Simulation summary

| formula | case | theory | remark | result |
|---|---|---|---|---|
| substitutional Si on the C site near the SiO2/4H-SiC(11-20) interface | in 4H-SiC, d = 2.0 Å from interface 1, site CN = 4 (Si) | HSE06 | one site in one model | integrated spin density in charge state -2 0.00 Bohr magnetons; nearest-neighbor distance of the Si atom, to Si, charge state -2 2.181 angstrom; intrinsic atomic orbital (IAO) partial charge of Si in charge state -2 -0.35 e |
| N vacancy with added H and F near the interface of Al2O3 on GaN(0001) | distance from interface 1 1.5 Å, within GaN, (0001) Ga-face in contact with Al2O3 | HSE06 | one site in one model | integrated spin density in charge state -1 0.00 Bohr magnetons |
| O vacancy with 2 N in place of 2 O beside it near the interface of orthorhombic Hf0.5Zr0.5O2(100) on amorphous SiO2 | at a depth of 0.3 Å in orthorhombic Hf0.5Zr0.5O2, measured from interface 1 | HSE06 | one site in one model | integrated spin density in charge state -2 0.00 Bohr magnetons |
| silicon vacancy close to the Si(001)/Al2O3 interface | 8.6 Å into the silicon beneath its Al2O3-covered top (001) surface (interface 1), position bonded to 4 Si | HSE06 | one site in one model | integrated spin density in charge state +2 0.00 Bohr magnetons; minimum Si–Si distance across the vacancy (q = +2) 3.19 angstrom |
| substitutional C on an O site with added H near the amorphous HfO2/amorphous In2O3 interface | distance from interface 1 into the amorphous In2O3: 6.4 Å | HSE06 | one site in one model | integrated spin density in charge state +7 0.00 Bohr magnetons |
| Cl-decorated N vacancy close to the interface of Si2N2O on Si(001) | 0.2 Å from interface 1 on the Si side | HSE06 | one site in one model | integrated spin density in charge state +1 1 Bohr magnetons; d(Cl–Si), shortest bond of the Cl atom, q = +1 2.119 angstrom; intrinsic atomic orbital (IAO) partial charge of Cl in charge state +1 -0.11 e; peak single-atom spin from Hirshfeld population analysis, on Si, in the +1 charge state 0.35 Bohr magnetons |
| near-interfacial O_i defect in an a-La2O3/a-SiO2 stack | 1.8 Å inside a-La2O3 from interface 1, La coordination number 4 (q = +2) and 4 (q = -2) | HSE06 | one site in one model; the defect moves or rebonds away from this site | integrated spin density in charge state 0 0.00 Bohr magnetons; d(O–La), shortest bond of the O atom, q = 0 2.249 angstrom; intrinsic atomic orbital (IAO) partial charge of O in charge state 0 -0.74 e |
| La on Si's site near the interface of SiO2 on Si(001) (model 3) | z = 2.0 Å into a-SiO2 (z = 0 at interface 2), bonding neighbors: 4 O | HSE06 | one site in one model | integrated spin density in charge state -1 0.00 Bohr magnetons; d(La–O), shortest bond of the La atom, q = -1 2.167 angstrom; intrinsic atomic orbital (IAO) partial charge of La in charge state -1 1.24 e |
| N vacancy near the interface of Si3N4 on the polar faces of GaN | N-face (000-1) GaN/a-Si3N4 interface 2, site 2.2 Å into the Si3N4, bonded to 3 Si | HSE06 | one site in one model | integrated spin density in charge state +1 0.00 Bohr magnetons; minimum Si–Si distance across the vacancy (q = +1) 2.63 angstrom |
| near-interfacial In_i defect in an a-HfO2/a-In3GaZn2O8 stack | 6.2 Å into the amorphous In3GaZn2O8 from interface 2, bonded to 6 O at charge +3 | HSE06 | one site in one model; the defect moves or rebonds away from this site | integrated spin density in charge state +3 0.00 Bohr magnetons; d(In–O), shortest bond of the In atom, q = +3 2.090 angstrom; intrinsic atomic orbital (IAO) partial charge of In in charge state +3 1.16 e |
| an O vacancy with added S near the interface of amorphous HfO2 on amorphous SiO2 | 1.2 Å into the amorphous HfO2 from interface 1 | HSE06 | one site in one model; the passivant doesn't stay bonded at the defect | integrated spin density in charge state +6 0.00 Bohr magnetons; d(S–O), shortest bond of the S atom, q = +6 1.507 angstrom; intrinsic atomic orbital (IAO) partial charge of S in charge state +6 1.73 e |
| H_i near the Al2O3/In0.5Ga0.5As(110) interface | 0.3 Å into the amorphous Al2O3 from interface 2, the lower (110) face of In0.5Ga0.5As against Al2O3, bonded to 1 As at charge +1, bonded to 1 Al + 1 Ga at charge -1 | HSE06 | one site in one model | integrated spin density in charge state +1 0.00 Bohr magnetons; d(H–As), shortest bond of the H atom, q = +1 1.512 angstrom; intrinsic atomic orbital (IAO) partial charge of H in charge state +1 -0.01 e |
| V_O–H complex near the Al2SiO5/GaN(0001) interface | 0.8 Å deep in a-Al2SiO5 on Ga-face GaN (0001), interface 1 | HSE06 | one site in one model; the passivant doesn't stay bonded at the defect | integrated spin density in charge state +2 1 Bohr magnetons; d(H–O), shortest bond of the H atom, q = +2 0.983 angstrom; intrinsic atomic orbital (IAO) partial charge of H in charge state +2 0.38 e; peak single-atom spin from Hirshfeld population analysis, on Ga, in the +2 charge state 0.46 Bohr magnetons |
| N_O near the SiO2/GaN polar-face interfaces | N-face (000-1) GaN/a-SiO2 interface 2, site 2.6 Å into the SiO2, bonded to 2 Si | HSE06 | one site in one model | integrated spin density in charge state 0 1 Bohr magnetons; d(N–Si), shortest bond of the N atom, q = 0 1.720 angstrom; intrinsic atomic orbital (IAO) partial charge of N in charge state 0 -0.75 e; peak single-atom spin from Hirshfeld population analysis, on N, in the 0 charge state 0.75 Bohr magnetons |
| In replacing Hf near the interface of an amorphous HfO2 layer on amorphous InGaZnO4 | z = 2.1 Å into a-HfO2 (z = 0 at interface 1), bonding neighbors: 7 O | HSE06 | one site in one model | integrated spin density in charge state -1 0.00 Bohr magnetons; d(In–O), shortest bond of the In atom, q = -1 2.064 angstrom; intrinsic atomic orbital (IAO) partial charge of In in charge state -1 1.15 e |
| a Mo vacancy near the interface of amorphous HfO2 on monolayer MoS2 | 3.0 Å into the monolayer MoS2 from interface 1, at a site bonded to 6 S | HSE06+D3(BJ) | one site in one model; the carrier is trapped on other atoms nearby | integrated spin density in charge state +3 1 Bohr magnetons; minimum S–S distance across the vacancy (q = +3) 2.08 angstrom; peak single-atom spin from Hirshfeld population analysis, on Mo, in the +3 charge state 0.38 Bohr magnetons |
| N on O's site near the interface of amorphous Al2O3 on amorphous InGaZnO4 | 0.4 Å into the amorphous Al2O3 from interface 2, at a site bonded to 2 Al + 2 In | HSE06 | one site in one model | integrated spin density in charge state +3 2 Bohr magnetons; d(N–O), shortest bond of the N atom, q = +3 1.228 angstrom; intrinsic atomic orbital (IAO) partial charge of N in charge state +3 -0.12 e; peak single-atom spin from Hirshfeld population analysis, on N, in the +3 charge state 0.98 Bohr magnetons |
| C_Te + V_Te (same atomic plane) in a free-standing 2H-MoTe2 ML | - | HSE06 | such sites, shapes and spins missed their lab check | net spin magnetic moment (q = +1) 1 Bohr magnetons; d_NN(C–Mo), q = +1 1.98 angstrom; Bader charge of the C atom in charge state +1 -1.05 e; net spin magnetic moment (q = 0) 0.0 Bohr magnetons; d_NN(C–Mo), q = 0 2.01 angstrom; Bader charge of the C atom in charge state 0 -1.02 e |
| H_i close to the Ge(001)–Al2O3 boundary | 0.5 Å into the amorphous Al2O3 from interface 2, the lower (001) face of Ge against Al2O3, bonded to 1 O at charge +1, bonded to 1 O at charge -1 | HSE06 | one site in one model; the H stays a proton, with its electrons on the stack's own atoms | integrated spin density in charge state -1 0.00 Bohr magnetons; d(H–O), shortest bond of the H atom, q = -1 0.972 angstrom; intrinsic atomic orbital (IAO) partial charge of H in charge state -1 0.39 e |